Computed values

## TaTiBaRbO₆ (#160)
r²SCAN results
ρ_calc: 6.89 g/cc
ΔE vs. competing phases: 31 meV per atom
cohesive energy: 6.36 eV/atom

## AlLaSr₂Ge₂O₉ (#63)
r²SCAN results
compression modulus: 85 GPa

## AlScN₂ (#156)
r²SCAN results
ρ_calc: 3.68 g/cc
ΔE vs. competing phases: 216 meV per atom
cohesive energy: 5.99 eV/atom

## PtNi₄ (#87)
PBEsol results
phonon-limited electrical resistivity at 300 K in the lowest-resistivity direction: 3.89 μΩ cm
average phonon-limited current spin polarization: 73 %
magnitude of the mean spin polarization P of the phonon-limited conductivity: 73 %
maximum current spin polarization in any direction (electron–phonon scattering only): 73 %

## ZnNa₄O₃ (#9)
r²SCAN results
static relative permittivity: 8.8

## Sc₂NaPS₂ (#164)
r2SCAN+rVV10 results
volume: 19.5 A^3/atom

## Ag₆SiSO₈ (#141), temperature: 300
Boltzmann equation in PET-MAD, on a structure that the potential relaxed and DFT didn't results
wave-like tunneling fraction of κ_L at 300 K from the Boltzmann transport equation with a machine learning potential: 28.01 %
fractional four-phonon scattering rate Γ_4/Γ_tot of heat-carrying phonons at 300 K from the Boltzmann transport equation (BTE) using an ML interatomic potential: 15.1 %
Λ at κ_cum/κ_L = 0.5 (MLP-based phonon BTE, 300 K): 10.5 nm
κ_L along a at 300 K (MLIP, BTE): 1.20 W/(m·K)
lattice thermal conductivity along the b axis at 300 K from the Boltzmann transport equation with a machine-learning potential: 1.20 W/(m·K)
κ_L,c(300 K) from MLIP + phonon BTE: 1.49 W/(m·K)

## SnGaAgSiP₄ (#82)
r²SCAN results
E_form: -0.21 eV/atom

## KTaO3 (Pm-3m), (100) surface
r²SCAN results
ionization energy: 4.65 eV

## Cd₂CuTlSb₂Se₆ (#121)
r²SCAN results
compression modulus: 25 GPa

## AlHgRbSe₃ (#14)
r²SCAN results
E_form: -0.96 eV/atom

## V₄CAs₃ (#194)
r²SCAN results
magnetization M: 0.00 μB per atom

## (100)-oriented FeAsP surface (#31), without spin polarization
r²SCAN results
specific surface energy: 1.74 J m⁻²

## CuTlSe₄ (#33)
r2SCAN+rVV10 results
shear modulus G: 9 GPa
modulus of elasticity in tension: 24 GPa

## FeGeO₄H (#6), temperature: 300, grain: 20
Boltzmann equation in PET-OMat, on a structure that the potential relaxed and DFT didn't results
wave-like tunneling fraction of κ_L at 300 K from the Boltzmann transport equation with a machine learning potential: 1.60 %
fractional four-phonon scattering rate Γ_4/Γ_tot of heat-carrying phonons at 300 K from the Boltzmann transport equation (BTE) using an ML interatomic potential: 3.1 %
Λ at κ_cum/κ_L = 0.5 (MLP-based phonon BTE, 300 K): 32.9 nm
κ_L along a at 300 K (MLIP, BTE): 11.97 W/(m·K)
lattice thermal conductivity along the b axis at 300 K from the Boltzmann transport equation with a machine-learning potential: 21.67 W/(m·K)
κ_L,c(300 K) from MLIP + phonon BTE: 11.35 W/(m·K)

## 2H-WS2 (P63/mmc)
optB86b-vdW results
ρ_calc: 7.60 g/cc
ΔE vs. competing phases: -894 meV per atom
expt.: density = 7.5 g/cm³ (tungstenite, hexagonal, 283 K)